First-principles data

Ni-Zn-Ga compound NiZnGa4 (C2/m, monoclinic) by MACE-MPA-0 (machine-learned potential) => cell volume per atom 17.0 Å³/atom
S3SeSnW (P3m1, trigonal) by vdW-DF => near-Fermi-level density of states (DOS, window half-width ≈ 0.2 eV) 0.274 states/eV per atom
magnesium cadmium zinc oxide MgCdZnO3 (P21, monoclinic), -1.5% biaxial strain in the (001) plane by r2SCAN => energy difference ΔE with respect to the unstrained lattice 3.121 meV atom⁻¹, average in-plane stress (tensile positive) -2.439 GPa
S2Se2TaW (P3m1, trigonal), -1.5% biaxial strain in the (0001) plane by LDA => near-Fermi-level density of states (DOS, window half-width ≈ 0.2 eV) 0.440 states/eV per atom
BiSb5Te6 (P3m1, trigonal), +1% uniaxial strain along [11-20] by PBE+D3(BJ) => cell volume per atom 31.6 Å³/atom
N4Si2Zr (Cc, monoclinic) by PBE => calculated band gap 1.75 eV
beta-MgPd3 (Pm-3m) by PBEsol => cell volume per atom 14.9 Å³/atom
cubic CsF3Pb (Pm-3m, cubic) by PBEsol => G_Hill 17.35 GPa, VRH Young's modulus 46.16 GPa, C11 95.39 GPa, C12 20.28 GPa, C44 9.74 GPa
ZrTi3Si4 (Pm) by PBEsol (remark: doubtful: it includes the strain energy of another functional's geometry) => formation energy per atom -0.87 eV atom⁻¹
ordered PbS0.6Te0.4 (I4/mmm, tetragonal) by rev-vdW-DF2 => formation energy per atom -0.55 eV atom⁻¹
ordered Cd0.5Zn0.5S0.75Se0.25 (P3m1, trigonal) by PBEsol => a-axis lattice constant 3.993 Å, lattice parameter c 13.18 Å, crystallographic density Dx 4.846 g/cm³, average nearest-neighbour interatomic distance 2.418 Å, shortest Se nearest-neighbour distance 2.444 Å, maximum first-shell bond length around selenium 2.445 Å
CaCdAsBr (Pmm2), at 1 GPa by LDA (remark: doubtful) => hole effective mass (harmonic mean over directions) 1.810 m0